Computed values

According to r2SCAN+rVV10, Bi$_2$CdRa$_2$ [Ibam] has a shear modulus μ of 14 GPa and a Young's modulus of elasticity of 37 GPa. At the DFT-r2SCAN level, AlLiO$_2$ [Fd$\bar{3}$m] shows a shear modulus μ of 131.8 GPa and a Young's modulus of elasticity of 314 GPa. At the DFT-r2SCAN level, BaRh$_2$Sb$_2$ [I4/mmm] (without spin polarization) shows a shear modulus μ of 25 GPa and a Young's modulus of elasticity of 67 GPa. At the DFT-r2SCAN level, PtCu2Zn5 [I4/mmm] shows a shear modulus μ of 34.6 GPa and a Young's modulus of elasticity of 95.9 GPa. At the DFT-r2SCAN level, AlCV$_3$ [Pm$\bar{3}$m] shows a shear modulus μ of 106.9 GPa and a Young's modulus of elasticity of 267 GPa. According to r2SCAN+rVV10, CuSeO$_4$·H$_2$O [P$\bar{1}$] has a shear modulus μ of 24 GPa and a Young's modulus of elasticity of 62 GPa. According to DFT-r2SCAN, HfTaV$_3$W [P6$_3$mc] has a shear modulus μ of 56 GPa and a Young's modulus of elasticity of 154 GPa. As measured, B2O3 (amorphous) has a shear modulus of 7 GPa. As measured, B2O3 (amorphous, glass) has a Young's modulus of 17.4 GPa (ultrasonic). According to r2SCAN+rVV10, B$_2$O$_3$ [Cmcm] (without spin polarization) has a shear modulus μ of 47.3 GPa and a Young's modulus of elasticity of 112 GPa.